At the r2SCAN+rVV10 level, NH2 adsorbed on hydroxyl-terminated MgO(111) with 13.1 bridging OH groups per nm² (associative (non-dissociative) adsorption at 1.09 nm⁻²) shows a Bader net charge on the adsorbed molecule or its fragments of -0.03 e, a change in vacuum level on adsorption of 0.43 eV and an adsorbate magnetic moment, Hirshfeld spin analysis, magnitude of 0.96 μ_B. At the ωB97M-V/C-PCM//B3LYP-D4 level, the reaction CH3C(O)OOH + SiF3(CH2SiH3) → CH3COOH + SiF3(OCH2SiH3) in aqueous solution (1 molar in pure water, molecules treated as undissociated, explicit solvent omitted) (remark: checked against only a few measurements) shows a G(products) − G(reactants) at 25 °C of -294.5 kJ mol⁻¹. According to r²SCAN, an H atom (of a hydroxyl; nearest O at 0.979 and 1.84 Å; its O has Ga at 1.88 Å (which has 4 O), Ga at 1.93 Å (5 O)) at an O vacancy holding two H (charge +2; as one H on metal and a hydroxyl; the missing O was bonded to 3 Ga; nearest metals Ga at 1.9 Å, Ga at 2.3 Å, Ga at 2.5 Å, Ga at 2.7 Å and Ga at 2.9 Å) in Ga2O3 in the amorphous state (remark: such values missed their lab check, which had only other elements; a learned potential made the glass) has a C_Q(²H) of 0.247 MHz and an electric field gradient asymmetry parameter of 0.10. At the r2SCAN ΔSCF on r2SCAN+rVV10 geometries level, an N atom (bonded to 3 H, and to Hf of the surface; donating an H bond to F) of intact adsorbed NH3 on surface-fluorinated (-111)-oriented monoclinic HfO2 (fluorine areal density 18.3 nm⁻²) (adsorbate coverage of 0.76 per nm²) (remark: its lab check passed, but had no case like this; the surface is metastable, as it has a lower form; a bond of the surface opens) shows an EB(N 1s) (adsorbate-free surface E_vac = 0, calibrated to one experimental line) of 406.88 eV. According to HISS, V_In near the HfO2/In-terminated InAs(001) interface (InAs side of interface 2 between the lower cation-terminated InAs(001) surface and HfO2, depth 0.2 Å, site bonded to 2 As and 3 O) (remark: one site in one model; includes a wider rearrangement of the stack; the defect moves or rebonds away from this site; not converged with the cell's size; the same calculation in HSE06 missed its lab check) has an effective correlation energy U_eff at charge state -2 of 0.04 eV. At the r²SCAN level, an O atom (bonded to 1 Ga and 3 Zn; 3.04 Å from the defect) at interstitial H (charge +1; as a hydroxyl; nearest metals Zn at 2.3 Å, Ga at 2.6 Å, Ga at 2.7 Å, In at 2.9 Å and Zn at 2.9 Å) in amorphous In-Ga-Zn-O (In:Ga:Zn = 1:1:4) (remark: not checked against measurements; a learned potential made the glass; without the cell's charged background, about 0.2 eV higher per unit of positive charge; with the core hole its sign may differ) shows an initial-state chemical shift of the O 1s binding energy from its mean in the defect-free film of 0.55 eV and a defect-induced initial-state shift in the O 1s binding energy of the same atom of 0.12 eV. According to LAK on r2SCAN geometries, ZnSe (F-43m) with Li replacing 3.12% of the Zn atoms (6.9×10²⁰ cm⁻³) (neutral dopants in a periodic supercell, undoped r2SCAN lattice parameters, without SOC) (remark: the same calculation in HSE06 missed its lab check) has a calculated shift in band-gap energy when the undoped host is given as many holes, balanced by a uniform negative background charge of 0.013 eV, an optical band gap widening (undoped host, same hole concentration, jellium background) of 0.282 eV, a Drude effective mass of the pure host with as many valence-band holes on a homogeneous negative background of 0.721 mₑ and a bare plasma frequency ωp of the pristine host at equal hole density in a uniform neutralising background of 1.15 eV. According to r2SCAN with a full core hole, an O atom (neighbours Zn at 1.94 Å (which has 4 O), Zn at 1.97 Å (5 O), Zn at 2.10 Å (5 O), In at 2.12 Å (6 O)) in amorphous In-Zn oxide (In:Zn = 1:5) (defect-free, quenched sample 2, 1 eV broadening, energy scale calibrated to ZnO's measured peak) (remark: not checked against measurements; a learned potential made the glass) has an O K-edge XANES peak height (absolute cross section, peak 1 of 2) of 0.93 Mb and an absolute height of the 2nd of 2 peaks in the oxygen K-edge absorption spectrum of 1.03 Mb. According to ωB97M-V/SMD//B3LYP-D4, the breaking of the Sn-O bond in a cluster model of SnO2, Sn(OH)3-OSn(OH)3, by aqueous H2O2 along a pathway that preserves the latter's O-O bond (explicit solvation by 3 extra H2O, etchant conc. 1 M, alternate mechanism to the lowest found, via initial addition of the new ligand to the metal) (remark: this method missed its lab check; rough, as a constrained structure stands in for a saddle; the metal has fewer neighbors than in many solids, so may react far more easily than its film; the metal may hold too few waters; ωB97M-V's barriers on metals are below measured ones; forms with a further bridge, which can be much lower, were left out) has a Gibbs free energy of activation ΔG‡ at 25 °C for the greatest climb from the reactants or any previously reached minimum of 43.8 kJ mol⁻¹. At the r²SCAN level, an O atom (bonded to 3 In and 1 Ga; 3.41 Å from the defect) at interstitial H (charge +1; as a hydroxyl; nearest metals Ga at 2.3 Å, In at 2.4 Å, Ga at 2.6 Å, In at 3.0 Å and In at 3.4 Å) in amorphous In-Ga oxide (In:Ga = 2:1) (remark: not checked against measurements; a learned potential made the glass; without the cell's charged background, about 0.2 eV higher per unit of positive charge; with the core hole its sign may differ) shows an initial-state chemical shift of the O 1s binding energy from its mean in the defect-free film of 0.18 eV and a defect-induced initial-state shift in the O 1s binding energy of the same atom of 0.00 eV. According to PBEsol on rescaled r2SCAN geometries, a free-standing 0.93 nm diameter [100] nanowire of Mo2N (I41/amd) (24 atoms per repeat, as Mo16N8) (remark: not checked against measurements) has a per-atom excess energy E_exc vs. bulk (0 K) of 0.808 eV/atom and an energy relative to bulk, normalised to the nominal surface area (T = 0 K) of 2.54 J/m^2. At the r²SCAN level, C interstitial near the interface of SiO2 on the (0001) and (000-1) faces of 4H-SiC, model 3 (0.9 Å into the amorphous SiO2 from interface 1, the Si face, (0001), of 4H-SiC against SiO2, bonded to 1 C + 1 H at charge +2, bonded to 1 C + 1 H + 1 Si at charge -2) (remark: one site in one model; the defect moves or rebonds away from this site; the same calculation in HSE06 missed its lab check) shows an effective correlation energy U_eff at charge state +1 of 0.58 eV, an effective correlation energy U_eff at charge state 0 of 2.36 eV and an effective correlation energy U_eff at charge state -1 of 0.38 eV. According to transition-state theory on ωB97M(2)//PBE0-D3(BJ), the gas-phase reaction Fe(Me-amd)3 + H2O → Fe(OH)(Me-amd)2 + HMe-amd (Me-amd: N,N'-dimethylacetamidinato) (remark: not checked against measurements; the saddle lies below the separated products; a ground state's spin is unsure; the barrier from the reactants' complex may be much higher) has a lg(k′/s⁻¹) at 200 °C and 100 Pa coreactant partial pressure, pseudo-first-order of 0.7, a lg(k′/s⁻¹) at 300 °C and 100 Pa coreactant partial pressure, pseudo-first-order of 0.9 and a lg(k′/s⁻¹) at 400 °C and 100 Pa coreactant partial pressure, pseudo-first-order of 1.0. According to DD-r2SCAN, a nearest-neighbor Vac_C–Sn_C pair in C (Fd-3m) (total magnetic moment 2 μB for q = 0 and 1 μB for q = -1) has a (0/-1) CTL above the VBM of 2.41 eV and a (0/-1) CTL below the CBM of 3.18 eV. At the r2SCAN+rVV10 level, a shorted capacitor of polar (Pca21) ZrO2 (001) between W(110) electrodes (8 cation planes thick, bcc W strained to fit the film, abrupt single-domain model, polarization counted from cubic fluorite, with 1/2 F added for each outermost cation at its top interface, polarized toward the top interface) (remark: not checked against measurements) shows a polarization along the film normal for the mid-film structure at zero electric field, with respect to cubic fluorite of 55.4 μC cm⁻², a D-field in the middle of the film of 55.8 μC cm⁻², an out-of-plane strain at the film center relative to bulk with the same in-plane lattice parameters of -0.2 % and an average out-of-plane polar off-centering of cations relative to anions in the bulk of 0.29 angstrom. At the r2SCAN+rVV10 level, a shorted capacitor of polar (Pca21) Hf0.5Zr0.5O2 (001) between Ti-ended TiN(111) electrodes (8 cation planes thick, ordered alloy, rock-salt TiN strained to fit the film, single domain, polarization counted from cubic fluorite, with Al in place of all the outermost cations and 1/2 O removed for each outermost cation at its top interface, polarized toward the top interface, at the interface that the polarization points away from) (remark: not checked against measurements; an interface reacted) shows a distance between the film's outermost cation plane and the first electrode plane of 2.77 angstrom, a buckling of the first electrode layer of 0.17 angstrom, an electrode Bader charge (half nearest the interface) of 6.15 e/nm², an average atoms-in-molecules (AIM) charge q(O) of the film's outermost oxygen of -1.40 e and a largest outward offset of the film's O from its terminal cation layer of 1.67 angstrom.